## hexagonal Ac2Ni2I in P-6m2, no. 187
PBEsol results
ratio of the resistivity along the least conductive direction to that along the most conductive: 4.55
ρph(300 K) along the most conductive axis: 45.68 μΩ cm
line resistivity at 8 nm linewidth and 300 K (square cross-section): 61.5 μΩ cm

## tetragonal K2OSeCl4 in P4mm, no. 99
r2SCAN results
ρ: 2.37 g/cm³
energy above the convex hull of competing phases: -12 meV per atom
crystal binding energy relative to isolated atoms: 2.96 eV per atom

## P2O5 in Fdd2
HSE06 results
high-frequency dielectric constant ε∞: 2.33
frequency of the lowest Γ-point optical mode: 81 cm^-1
highest phonon frequency at Γ with the non-analytical term correction: 1433 cm^-1

## monoclinic WB2O6 in Cm, no. 8
PBEsol results
enthalpy of formation: -2.30 eV per atom

## tetragonal ordered Hg0.25Zn0.75Te in I-42m, no. 121, temperature: 300, bands: hse06, carriers: electrons, doping: 19
AMSET (r2SCAN's bands fitted to HSE06's, with spin-orbit coupling) results
Seebeck coefficient calculated with AMSET at 300 K and an electron concentration of 10¹⁹ cm⁻³: -76 μV K⁻¹

## Ca4MgSi2N6 in Fddd
r2SCAN results
r2SCAN high-frequency relative permittivity: 4.70

## trigonal RaAcIrPt in P3m1, no. 156
PBEsol with the coupling to phonons results
electronic specific heat coefficient γ: 3.76 mJ/(mol K²)

## hexagonal AlSeF in P-6m2, no. 187
an independent-particle absorption spectrum (r2SCAN+rVV10, shifted to HSE06's gap) results
birefringence Δn at 589 nm: 0.383
refractive index at 589 nm: 2.05
theoretical absorption onset offset E_onset − Eg: 2.52 eV